Simulation summary

compound; space group; system; theory; remark; highest-frequency Γ mode without LO–TO splitting [cm⁻¹]
Fe2P-type CoNiP; -; -; r2SCAN; without LO-TO splitting; 434
Ra4BiP3H4; R3m; -; r2SCAN; without LO-TO splitting; 2212
BeMg3Te4; I-42m; -; PBEsol; without LO-TO splitting; 429
Pb5Se4Te; C2/m; -0.75% uniaxial strain along [001]; SevenNet-0 (machine-learned potential); without LO-TO splitting; 124